Computed values

HSE06+SOC gives n-type carriers in tetragonal CsPb$_{2}$Cl$_{5}$ in I4/mcm a Seebeck coefficient S at T = 900 K and doping concentration 1e+18 cm⁻³ of -710 μV K⁻¹, a Seebeck coefficient S at T = 900 K and doping concentration 1e+19 cm⁻³ of -512 μV K⁻¹, a Seebeck coefficient S at T = 900 K and doping concentration 1e+20 cm⁻³ of -317 μV K⁻¹ and a Seebeck coefficient S at T = 900 K and doping concentration 1e+21 cm⁻³ of -140 μV K⁻¹.
HSE06+SOC gives hole-type charge carriers in YInS$_{2}$ in R3m a Seebeck coefficient S at T = 900 K and doping concentration 1e+18 cm⁻³ of 512 μV K⁻¹, a Seebeck coefficient S at T = 900 K and doping concentration 1e+19 cm⁻³ of 316 μV K⁻¹ and a Seebeck coefficient S at T = 900 K and doping concentration 1e+20 cm⁻³ of 141 μV K⁻¹.
HSE06+SOC gives hole-type charge carriers in Bi$_{10}$Mo$_{3}$O$_{24}$ in C2 (remark: The holes are so heavy that they may hop rather than move in bands, which the calculation assumes) a Seebeck coefficient S at T = 900 K and doping concentration 1e+18 cm⁻³ of 819 μV K⁻¹, a Seebeck coefficient S at T = 900 K and doping concentration 1e+19 cm⁻³ of 620 μV K⁻¹, a Seebeck coefficient S at T = 900 K and doping concentration 1e+20 cm⁻³ of 422 μV K⁻¹ and a Seebeck coefficient S at T = 900 K and doping concentration 1e+21 cm⁻³ of 223 μV K⁻¹.
r2SCAN+SOC predicts that n-type carriers in stannite-type Cu$_{2}$ZnSiSe$_{4}$ (remark: The undoped crystal's own electrons and holes change the coefficient by 10 μV/K or more up to 10¹⁸ per cm³ at 900 K, and the second set's often at heavier doping and lower temperature too. Those values hang on the gap, and on giving electrons and holes the same relaxation time. r2SCAN usually makes a gap too narrow. HSE06 gives these bands a gap of 1.50 eV) has a Seebeck coefficient S at T = 900 K and doping concentration 1e+18 cm⁻³ of -382 μV K⁻¹, a Seebeck coefficient S at T = 900 K and doping concentration 1e+19 cm⁻³ of -230 μV K⁻¹ and a Seebeck coefficient S at T = 900 K and doping concentration 1e+20 cm⁻³ of -133 μV K⁻¹.
r2SCAN+SOC gives n-type carriers in MgSeO$_{4}$ in Pnma a Seebeck coefficient S at T = 900 K and doping concentration 1e+18 cm⁻³ of -562 μV K⁻¹, a Seebeck coefficient S at T = 900 K and doping concentration 1e+19 cm⁻³ of -366 μV K⁻¹ and a Seebeck coefficient S at T = 900 K and doping concentration 1e+20 cm⁻³ of -180 μV K⁻¹.
r2SCAN+SOC predicts that electrons in Ca3TeSe2 in P-3m1 has a Seebeck coefficient S at T = 900 K and doping concentration 1e+18 cm⁻³ of -637 μV K⁻¹, a Seebeck coefficient S at T = 900 K and doping concentration 1e+19 cm⁻³ of -439 μV K⁻¹, a Seebeck coefficient S at T = 900 K and doping concentration 1e+20 cm⁻³ of -246 μV K⁻¹ and a Seebeck coefficient S at T = 900 K and doping concentration 1e+21 cm⁻³ of -86 μV K⁻¹.
HSE06+SOC predicts that hole-type charge carriers in Sr$_{3}$CaTi$_{4}$O$_{12}$ in C2 has a Seebeck coefficient S at T = 900 K and doping concentration 1e+18 cm⁻³ of 839 μV K⁻¹, a Seebeck coefficient S at T = 900 K and doping concentration 1e+19 cm⁻³ of 641 μV K⁻¹, a Seebeck coefficient S at T = 900 K and doping concentration 1e+20 cm⁻³ of 442 μV K⁻¹ and a Seebeck coefficient S at T = 900 K and doping concentration 1e+21 cm⁻³ of 246 μV K⁻¹.
HSE06+SOC gives holes in Lu2CCl2 in R-3m a Seebeck coefficient S at T = 900 K and doping concentration 1e+18 cm⁻³ of 848 μV K⁻¹, a Seebeck coefficient S at T = 900 K and doping concentration 1e+19 cm⁻³ of 651 μV K⁻¹, a Seebeck coefficient S at T = 900 K and doping concentration 1e+20 cm⁻³ of 453 μV K⁻¹ and a Seebeck coefficient S at T = 900 K and doping concentration 1e+21 cm⁻³ of 254 μV K⁻¹.
HSE06+SOC predicts that n-type carriers in Cs$_{2}$NaVO$_{4}$ in P2$_{1}$/m has a Seebeck coefficient S at T = 900 K and doping concentration 1e+18 cm⁻³ of -785 μV K⁻¹, a Seebeck coefficient S at T = 900 K and doping concentration 1e+19 cm⁻³ of -587 μV K⁻¹, a Seebeck coefficient S at T = 900 K and doping concentration 1e+20 cm⁻³ of -388 μV K⁻¹ and a Seebeck coefficient S at T = 900 K and doping concentration 1e+21 cm⁻³ of -192 μV K⁻¹.
HSE06+SOC predicts that holes in BiMgTeO6 in P-31c has a Seebeck coefficient S at T = 900 K and doping concentration 1e+18 cm⁻³ of 9 μV K⁻¹, a Seebeck coefficient S at T = 900 K and doping concentration 1e+19 cm⁻³ of 9 μV K⁻¹, a Seebeck coefficient S at T = 900 K and doping concentration 1e+20 cm⁻³ of 10 μV K⁻¹ and a Seebeck coefficient S at T = 900 K and doping concentration 1e+21 cm⁻³ of 14 μV K⁻¹.
r2SCAN+SOC gives hole-type charge carriers in Sr$_{2}$WO$_{5}$ in C2/c a Seebeck coefficient S at T = 900 K and doping concentration 1e+18 cm⁻³ of 757 μV K⁻¹, a Seebeck coefficient S at T = 900 K and doping concentration 1e+19 cm⁻³ of 559 μV K⁻¹, a Seebeck coefficient S at T = 900 K and doping concentration 1e+20 cm⁻³ of 362 μV K⁻¹ and a Seebeck coefficient S at T = 900 K and doping concentration 1e+21 cm⁻³ of 175 μV K⁻¹.
HSE06+SOC gives n-type carriers in BaMg$_{2}$Se$_{3}$ in Immm a Seebeck coefficient S at T = 900 K and doping concentration 1e+18 cm⁻³ of -527 μV K⁻¹, a Seebeck coefficient S at T = 900 K and doping concentration 1e+19 cm⁻³ of -331 μV K⁻¹ and a Seebeck coefficient S at T = 900 K and doping concentration 1e+20 cm⁻³ of -152 μV K⁻¹.
r2SCAN+SOC predicts that n-type carriers in Cu$_{2}$MgSiTeSe$_{3}$ in Cm has a Seebeck coefficient S at T = 900 K and doping concentration 1e+18 cm⁻³ of -461 μV K⁻¹, a Seebeck coefficient S at T = 900 K and doping concentration 1e+19 cm⁻³ of -277 μV K⁻¹ and a Seebeck coefficient S at T = 900 K and doping concentration 1e+20 cm⁻³ of -153 μV K⁻¹.
r2SCAN+SOC predicts that electrons in LaF3 in Pmmn (remark: The electrons are so heavy that they may hop rather than move in bands, which the calculation assumes) has a Seebeck coefficient S at T = 900 K and doping concentration 1e+18 cm⁻³ of -883 μV K⁻¹, a Seebeck coefficient S at T = 900 K and doping concentration 1e+19 cm⁻³ of -684 μV K⁻¹, a Seebeck coefficient S at T = 900 K and doping concentration 1e+20 cm⁻³ of -486 μV K⁻¹ and a Seebeck coefficient S at T = 900 K and doping concentration 1e+21 cm⁻³ of -289 μV K⁻¹.
r2SCAN+SOC predicts that electrons in TiGeO4 in I-4m2 has a Seebeck coefficient S at T = 900 K and doping concentration 1e+18 cm⁻³ of -712 μV K⁻¹, a Seebeck coefficient S at T = 900 K and doping concentration 1e+19 cm⁻³ of -514 μV K⁻¹, a Seebeck coefficient S at T = 900 K and doping concentration 1e+20 cm⁻³ of -315 μV K⁻¹ and a Seebeck coefficient S at T = 900 K and doping concentration 1e+21 cm⁻³ of -124 μV K⁻¹.
r2SCAN+SOC gives hole-type charge carriers in Li$_{3}$DySb$_{2}$ in P-3m1 (remark: The undoped crystal's own electrons and holes change the coefficient by 10 μV/K or more up to 10¹⁹ per cm³ at 300 K, up to 10²⁰ at 600 K and up to 10²⁰ at 900 K, and the second set's often at heavier doping and lower temperature too. Those values, of which some even have their sign reversed, hang on the overlap, and on giving electrons and holes the same relaxation time. r2SCAN can close a real gap. In the DFT code and without spin-orbit coupling, HSE06 gives these bands a gap of 0.12 eV) a Seebeck coefficient S at T = 900 K and doping concentration 1e+18 cm⁻³ of -30 μV K⁻¹, a Seebeck coefficient S at T = 900 K and doping concentration 1e+19 cm⁻³ of -21 μV K⁻¹ and a Seebeck coefficient S at T = 900 K and doping concentration 1e+20 cm⁻³ of 57 μV K⁻¹.
r2SCAN+SOC predicts that electrons in LaSnF7 in P21/c has a Seebeck coefficient S at T = 900 K and doping concentration 1e+18 cm⁻³ of -622 μV K⁻¹, a Seebeck coefficient S at T = 900 K and doping concentration 1e+19 cm⁻³ of -424 μV K⁻¹, a Seebeck coefficient S at T = 900 K and doping concentration 1e+20 cm⁻³ of -230 μV K⁻¹ and a Seebeck coefficient S at T = 900 K and doping concentration 1e+21 cm⁻³ of -55 μV K⁻¹.
HSE06+SOC predicts that n-type carriers in NbNiAs in Pnma has a Seebeck coefficient S at T = 900 K and doping concentration 1e+18 cm⁻³ of 3 μV K⁻¹, a Seebeck coefficient S at T = 900 K and doping concentration 1e+19 cm⁻³ of 3 μV K⁻¹, a Seebeck coefficient S at T = 900 K and doping concentration 1e+20 cm⁻³ of -3 μV K⁻¹ and a Seebeck coefficient S at T = 900 K and doping concentration 1e+21 cm⁻³ of -48 μV K⁻¹.
r2SCAN+SOC predicts that hole-type charge carriers in CuIn$_{4}$SbS$_{8}$ in R3m (remark: The undoped crystal's own electrons and holes change the coefficient by 10 μV/K or more up to 10²⁰ per cm³ at 300 K, up to 10²⁰ at 600 K and up to 10²¹ at 900 K, and the second set's often at heavier doping and lower temperature too. Those values, of which some even have their sign reversed, hang on the gap, and on giving electrons and holes the same relaxation time. r2SCAN usually makes a gap too narrow. HSE06 gives these bands a gap of 0.36 eV) has a Seebeck coefficient S at T = 900 K and doping concentration 1e+18 cm⁻³ of -48 μV K⁻¹, a Seebeck coefficient S at T = 900 K and doping concentration 1e+19 cm⁻³ of -42 μV K⁻¹, a Seebeck coefficient S at T = 900 K and doping concentration 1e+20 cm⁻³ of 29 μV K⁻¹ and a Seebeck coefficient S at T = 900 K and doping concentration 1e+21 cm⁻³ of 108 μV K⁻¹.
HSE06+SOC gives hole-type charge carriers in GeSbS in Pnna a Seebeck coefficient S at T = 900 K and doping concentration 1e+18 cm⁻³ of 766 μV K⁻¹, a Seebeck coefficient S at T = 900 K and doping concentration 1e+19 cm⁻³ of 568 μV K⁻¹, a Seebeck coefficient S at T = 900 K and doping concentration 1e+20 cm⁻³ of 370 μV K⁻¹ and a Seebeck coefficient S at T = 900 K and doping concentration 1e+21 cm⁻³ of 177 μV K⁻¹.
r2SCAN+SOC predicts that n-type carriers in GaAl(BO$_{3}$)$_{2}$ in R-3 has a Seebeck coefficient S at T = 900 K and doping concentration 1e+18 cm⁻³ of -661 μV K⁻¹, a Seebeck coefficient S at T = 900 K and doping concentration 1e+19 cm⁻³ of -463 μV K⁻¹, a Seebeck coefficient S at T = 900 K and doping concentration 1e+20 cm⁻³ of -268 μV K⁻¹ and a Seebeck coefficient S at T = 900 K and doping concentration 1e+21 cm⁻³ of -96 μV K⁻¹.
HSE06+SOC gives n-type carriers in Ca$_{3}$BN$_{3}$ in P4/mmm a Seebeck coefficient S at T = 900 K and doping concentration 1e+18 cm⁻³ of -525 μV K⁻¹, a Seebeck coefficient S at T = 900 K and doping concentration 1e+19 cm⁻³ of -329 μV K⁻¹ and a Seebeck coefficient S at T = 900 K and doping concentration 1e+20 cm⁻³ of -153 μV K⁻¹.
HSE06+SOC gives n-type carriers in Cu$_{2}$ZnSiTe$_{2}$S$_{2}$ in C2 a Seebeck coefficient S at T = 900 K and doping concentration 1e+18 cm⁻³ of -564 μV K⁻¹, a Seebeck coefficient S at T = 900 K and doping concentration 1e+19 cm⁻³ of -369 μV K⁻¹, a Seebeck coefficient S at T = 900 K and doping concentration 1e+20 cm⁻³ of -197 μV K⁻¹ and a Seebeck coefficient S at T = 900 K and doping concentration 1e+21 cm⁻³ of -91 μV K⁻¹.
r2SCAN+SOC gives n-type carriers in nevskite (BiSe) in P-3m1 (remark: The undoped crystal's own electrons and holes change the coefficient by 10 μV/K or more up to 10²⁰ per cm³ at 300 K, up to 10²⁰ at 600 K and up to 10²⁰ at 900 K, and the second set's often at heavier doping and lower temperature too. Those values hang on the overlap, and on giving electrons and holes the same relaxation time. r2SCAN can close a real gap. HSE06 gives these bands no gap) a Seebeck coefficient S at T = 900 K and doping concentration 1e+18 cm⁻³ of -54 μV K⁻¹, a Seebeck coefficient S at T = 900 K and doping concentration 1e+19 cm⁻³ of -56 μV K⁻¹, a Seebeck coefficient S at T = 900 K and doping concentration 1e+20 cm⁻³ of -73 μV K⁻¹ and a Seebeck coefficient S at T = 900 K and doping concentration 1e+21 cm⁻³ of -62 μV K⁻¹.